When the [1-210] step (for a miscut toward (10-10)) on the (10-11) surface of Ru (space group P63/mmc, #194) (unreconstructed, terrace ending in a close pair of planes, one layer high, from the vicinal (30-32) surface with terraces 13.4 Å wide, second lowest-energy edge termination in PBEsol, whose least coordinated atom is Ru with 6 neighbours) is calculated with RPBE on rescaled PBEsol geometries (remark: such dipoles came out smaller than the few measured ones), the step dipole moment per repeat unit (positive when it reduces the work function) is 0.285 D. We ran PBE0-D3(BJ)//ωB97X-D3(BJ) on the gas-phase dissociative ionization e⁻ + AlMe(O2CH) → AlMe⁺ + O2CH + 2 e⁻ (remark: not checked against measurements) and found that its thermodynamic threshold energy at 0 K is 11.82 eV. When C_Al in wurtzite AlN (charge -2, spin 1/2, about Cs symmetry, nucleus: N with 1 C at 1.53 Å and 3 Al at 1.88 to 1.95 Å, 1.53 Å from the atom with the most spin, mean of 2 alike) is calculated with PBEsol on HSE06 geometries (remark: this charge is never the stable one), the isotropic hyperfine parameter A_iso of ¹⁴N is -0.87 MHz, the ¹⁴N anisotropic hyperfine constant b (A∥ = a + 2b) is 3.19 MHz, the ¹⁴N nuclear quadrupole coupling constant is 2.65 MHz and the integrated spin magnetization in the atom's Voronoi volume is 0.065 electrons. We ran HSE06 on Fe_Ga in hexagonal GaN (charge 0, spin 5/2, about C3v symmetry, nucleus: Ga with 4 N at 1.94 to 1.95 Å, 3.18 Å from the atom with the most spin, mean of 3 alike) and found that its CQ(⁶⁹Ga) is 3.35 MHz, its ηQ is 0.04, its integrated spin magnetization in the atom's Voronoi volume is 0.008 electrons, its integrated s spin density inside the atomic PAW sphere is 0.002 electrons, its integrated p spin density inside the atomic PAW sphere is 0.004 electrons and its Nd↑ − Nd↓ in the atom's PAW sphere is 0.003 electrons. When trichloro(propyl)silane adsorbed on pristine Mo(110) (1.12 nm² cell) is calculated with RPBE//r2SCAN+rVV10 (remark: not checked against measurements), the energy change on adsorption of the intact molecule (negative if bound) is 0.46 eV. We ran r2SCAN+rVV10 on a C atom (bonded to H, 2 C and Hf; one of 8 alike) of intact adsorbed Hf(MeCp)2Me(OMe) on dried amorphous SiO2, with strained, exposed Si and 1.4 free OH per nm² (coverage 0.69 per nm²) (remark: one small patch, and a learned potential made the glass; the surface is metastable, as it has a lower form) and found that its d(C–H) is 1.08 Å, its length of the shortest carbon–carbon bond is 1.41 Å, its maximum C–C bond length is 1.42 Å, its d(C–Hf) is 2.49 Å and its height relative to the topmost heavy atom of the surface before adsorption is 0.5 Å. We ran RPBE on Ta substituting for Al at the Σ5 (310)[001] symmetric tilt grain boundary in CsCl-type NiAl (one solute atom per 0.78 nm²) (remark: not checked against measurements) and found that its Rice-Wang change in work of separation per solute atom, solute at its most stable site on either fracture surface (negative if embrittling) is 0.14 eV. When adsorbed H2O2 on β-Si3N4(0001) with surface densities of 6.0 nm⁻² NH2 and 6.0 nm⁻² NH (coverage 0.67 per nm², intact) is calculated with rev-vdW-DF2//r2SCAN+rVV10 (remark: not checked against measurements), the E_ads (negative for stable adsorption) is -0.61 eV. We ran LDA on polar orthorhombic (Pca21) ZrO2 with Ti on 6.25% of the cation sites (stress-free, one quasi-random Zr30Ti2O64 cell) (remark: not checked against measurements) and found that its arithmetic mean of the Voigt and Reuss bulk moduli is 214 GPa and its shear modulus (Voigt–Reuss–Hill average) is 107 GPa. When the surface reaction CH3CH(ad) → CH3(ad) + CH(ad) on Si-terminated MoSi2(10-11) (hexagonal phase) is calculated with harmonic transition-state theory on optB88-vdW//rev-vdW-DF2 (remark: the same calculation in rev-vdW-DF2 missed its lab check on barriers), the decadic logarithm of the forward rate coefficient in s⁻¹ at 200 °C is -5.4, the decadic logarithm of the forward rate coefficient in s⁻¹ at 300 °C is -2.1, the decadic logarithm of the forward rate coefficient in s⁻¹ at 400 °C is 0.2 and the base-10 logarithm of the per-site reverse rate constant in s⁻¹ at 300 °C and unit coverages is -3.0. We ran HSE06 on r2SCAN geometries on an O atom (bonded to 4 In; 3.70 Å from the defect) at an O vacancy (charge 0; the missing O was bonded to 3 In; nearest metals In at 2.0 Å, Zn at 2.2 Å, In at 2.4 Å, In at 2.5 Å and In at 2.9 Å) in amorphous In-Ga-Zn oxide (In:Ga:Zn = 5:1:3) (remark: such values missed their lab check; a learned potential made the glass; the structure isn't a minimum in HSE06; it may ionize in a larger cell) and found that its ¹⁷O C_Q is 4.30 MHz. When an O atom (bonded to 1 Ga and 3 Zn; 3.44 Å from the defect) at an O vacancy (charge 0; the missing O was bonded to 2 In and 1 Zn; nearest metals In at 1.8 Å, In at 1.9 Å, Zn at 2.0 Å, Ga at 3.0 Å and Zn at 3.4 Å) in melt-quenched amorphous InGaZnO4 (quench rate 3 K/ps) is calculated with LAK on r2SCAN geometries (remark: such values missed their lab check; a learned potential made the glass), the ¹⁷O C_Q is 3.64 MHz. We ran PBEsol on HSE06 geometries on Cr_Hf in monoclinic HfO2 (charge 0, spin 1, about C1 symmetry, nucleus: Cr with 6 O at 1.80 to 2.28 Å, part of the defect and with the most spin) (remark: not checked against measurements) and found that its chromium-53 nuclear quadrupole coupling constant (NQCC) is 19.7 MHz. When Si_i in ZrN (space group Fm-3m, #225) is calculated with r²SCAN (remark: not checked against measurements; it pushes an atom of N off its site), the heat of solution of Si from bulk silicon is 7.06 eV. When the aqueous conversion of [Cu(C2H4N4)(H2O)2]⁺ (T-shaped, singlet, ligand bound by 1 ring N, protonated at ring N) to [Cu(C2H4N4)(H2O)]⁺ (linear, singlet, ligand bound by 1 ring N, protonated at ring N) (balanced by liquid water; ligand, in any protonation state: 3-amino-1,2,4-triazole) is calculated with ωB97M-V/SMD//B3LYP-D4 with no outer waters (remark: not checked against measurements), the standard Gibbs energy difference (products − reactants) at 25 °C is -3.9 kJ/mol. When the reaction PH3(g) + Cl* → PH2* + HCl(g) (exchange with a surface group; the two bonds swap partners) at a surface Si atom on chlorine-passivated silicon (110) surface (1.25 nm² cell) is calculated with transition-state theory on r2SCAN+rVV10 (remark: not checked against measurements; includes the strain of a crowded layer), the lg(r/s⁻¹) per free surface site, gas → TS, 1 Torr, 400 °C is -22.3, the lg(r/s⁻¹) per free surface site, gas → TS, 1 Torr, 600 °C is -16.8, the lg(r/s⁻¹) per free surface site, gas → TS, 1 Torr, 800 °C is -13.3 and the lg(r/s⁻¹) per free surface site, gas → TS, 1 Torr, 1000 °C is -10.9. When Cl substituting for Ni in an off-center position in NiSi (space group Pnma, #62) is calculated with RPBE + defect scattering theory (remark: not checked against measurements; a host atom left its site as it relaxed), the direction-averaged residual resistivity per atomic percent in the dilute limit is 30.2 μΩ cm per at.%. When Rh-terminated CsCl-type RhAl(111) with a flat, clean surface (primitive surface cell) is calculated with LAK + Boltzmann transport (remark: the same calculation in r2SCAN missed its lab check on pure metals), the drift-momentum loss fraction 1 − p on electron scattering (specular = 0) is 0.471, the resistivity size-effect coefficient per surface, Δρ × t, thick-film limit is 13.86 μΩ cm nm, the surface diffuseness 1 − p of the unrelaxed structure (0 = fully specular) is 0.471 and the (ρ − ρ_bulk)·d per surface of a thick film in the fully diffuse limit is 29.40 μΩ cm nm. When the gas-phase reaction AlH3(NMe3) + H2O → AlH2(OH)(NMe3) + H2 is calculated with ωB97M-V//PBE0-D3(BJ) (remark: not checked against measurements), the enthalpy change of the reaction at 298 K is -120.1 kJ/mol, the Gibbs free energy change of the reaction at 298 K and 1 bar is -116 kJ/mol, the Gibbs free energy change of the reaction at 500 K and 1 bar is -114 kJ/mol and the Gibbs free energy change of the reaction at 700 K and 1 bar is -112 kJ/mol. When N_O in rutile SnO2 (space group P42/mnm, #136) (neutral, 1 unpaired electron) is calculated with PBEsol, the distance between N and its nearest Sn neighbour is 2.09 Å, the spring constant for stretching between nitrogen and the closest tin atom is 9.9 eV/Å², the N–Sn distance (2nd to 3rd nearest Sn atoms) is 2.11 Å, the N–Sn stretching force constant for the 2nd to 3rd nearest Sn atoms is 9.1 eV/Å², the distance between N and its nearest O neighbour is 2.67 Å and the spring constant for stretching between nitrogen and the closest oxygen atom is 4.1 eV/Å². When the inner-site O_N defect in an isolated WSi2N4 monolayer is calculated with HSE06 (remark: one charge is never the lowest in HSE06 (negative U); such values missed their lab check), the transition level ε(+1/0) measured from the VBM is 1.89 eV, the transition level ε(+1/0) measured down from the CBM is 0.75 eV, the defect level ε(+1/0) with respect to the vacuum level is -3.59 eV, the transition level ε(0/−1) measured from the VBM is 1.84 eV, the transition level ε(0/−1) measured down from the CBM is 0.79 eV and the defect level ε(0/-1) with respect to the vacuum level is -3.64 eV. When the gas-phase addition MoO2(acac)2 + SiH4 → MoH(O)(SiH3O)(acac)2 (acac: acetylacetonate) is calculated with PBE0-D3(BJ)//ωB97X-D3(BJ) (remark: not checked against measurements), the ΔH‡ (298 K, singlet path, vs. separated reactants) is 116.1 kJ/mol. When O3 on an otherwise clean Ta(110) surface (coverage 0.81 per nm², reacted: split into 3 × O (on Ta), 2 O-O bonds opened) is calculated with vdW-DF2, the shortest adsorbate–surface O–Ta distance is 2.06 Å. When Be-substituted wurtzite GaN, 18.8% on cation sites, with 6.25% of N sites vacant to compensate (stress-free, one quasi-random Ga39Be9N45 cell, single domain) is calculated with r2SCAN+rVV10 (remark: not checked against measurements), the elastic constant C11 is 315 GPa, the elastic constant C12 is 122 GPa, the elastic constant C13 is 92 GPa, the elastic constant C33 is 350 GPa and the elastic constant C44 is 83 GPa.